Calculated properties

| compound | case | theory | remark | quadrupole coupling C_Q of ²H [MHz] | field-gradient asymmetry η |
|---|---|---|---|---|---|
| glassy InGaZnO4 | H atom (of a hydroxyl; nearest O at 0.973 and 2.25 Å; its O has Zn at 1.93 Å (which has 4 O), In at 2.25 Å (5 O), In at 2.33 Å (4 O)) at interstitial H (charge -1; as a hydroxyl; nearest metals Zn at 2.4 Å, Ga at 2.6 Å, In at 2.6 Å, In at 2.9 Å and Zn at 3.2 Å) | LAK on r2SCAN geometries | such values missed their lab check, which had only other elements; a learned potential made the glass; it may ionize in a larger cell; metals trap two of the electrons, and in HSE06 such forms are almost never as stable as charge +1; includes a lasting rearrangement of the glass | 0.276 | 0.04 |